Simulation summary

At the LDA level, yttrium scandium nitride (YScN2) in P4/mmm, No. 123 shows a shear modulus (Hill average) of 148.9 GPa, a Young's modulus (Hill average) of 357.1 GPa, an elastic constant C11 of 392.7 GPa, an elastic constant C12 of 103.2 GPa, an elastic constant C13 of 96.33 GPa and an elastic constant C33 of 406.0 GPa.
At the PBEsol level, ordered CdSe0.5Te0.5 in P-4m2, No. 115 shows a shear modulus (Hill average) of 14.53 GPa, a Young's modulus (Hill average) of 39.46 GPa, an energy relative to the P3m1 structure of -5.36 meV/atom, a Poisson's ratio (Hill average) of 0.358 and a longitudinal speed of sound in a polycrystal of 3.381 km/s.
At the PET-OMAD-S (machine-learned potential) level, the Pt-Pd-Hg compound PtPdHg2 in C2/m, No. 12 shows a shear modulus (Hill average) of 31.96 GPa, a Young's modulus (Hill average) of 89.14 GPa, a Poisson's ratio (Hill average) of 0.395, a longitudinal speed of sound in a polycrystal of 3.307 km/s, a transverse speed of sound in a polycrystal of 1.380 km/s and an elastic Debye temperature of 179.4 K.
At the PBEsol+D3(BJ) level, vacancy-ordered double perovskite rubidium hexachlorostannate(IV) in Fm-3m, No. 225 shows a shear modulus (Hill average) of 10.42 GPa, a Young's modulus (Hill average) of 26.52 GPa, an elastic constant C11 of 28.70 GPa, an elastic constant C12 of 14.84 GPa and an elastic constant C44 of 13.69 GPa.